Computed values

[r2SCAN+rVV10] NiZrHf2 (space group P4/mmm), (110) facet, 8.9 Å thin film: γ_surf = 2.0 J/m^2
[SevenNet-l3i5 (machine-learned potential)] Zn3STe2 (space group C222), Cd dopant on a Zn site (next to 4 Te), on 1 of 12 sublattice sites: ΔE_sub = 0.1 eV
[GAM] CdS (cadmium sulfide) (space group R3m), (11-20) facet, 6.2 Å thin film: computed bandgap energy = 2.1 eV [expt.: bulk CdS (wurtzite, zincblende): band gap = 2.42 eV (300 K, direct)]
[r2SCAN] SnPd2Ca (space group P63/mmc), (10-10) facet, 7.9 Å thin film: average nearest-neighbour interatomic distance = 2.713 Å, geometric slab thickness excluding atomic radii = 6.155 Å, shortest nearest-neighbor distance = 2.612 Å
[HSE06] IrMg2Ca (space group Cmcm), (110) facet, 11.7 Å thin film: computed bandgap energy = 0.0 eV
[r2SCAN] Ti5Ru4Zn (space group P4/mmm), (110) surface, 8.6 Å film: γ_surf = 2.5 J/m^2
[HSE06] LiNaO2 (space group P63/mmc): computed bandgap energy = 3.8 eV
[HSEsol] Pt3Cs2Te4 (space group Fmmm), (110) facet, 12.1 Å thin film: work function φ = 4.1 eV
[MACE-MPA-0 (machine-learned potential)] Mn6HfGe6 (space group P6/mmm), neutral Ge-site vacancy (site 3 of 3), 39-atom supercell, referenced to the pure elements: energy of formation = 2.1 eV
[PBEsol] HfLa2CaO6 (space group P21/c): incompressibility = 141 GPa
[PBEsol] AlIn2Sb3 (space group Imm2), (010) facet, 20.3 Å thin film: E_vac − E_CBM = 4.0 eV
[r2SCAN] Ir2LaGe2 (space group P4/nmm): density of states within about 0.4 eV of the Fermi energy = 0.501 states/eV per atom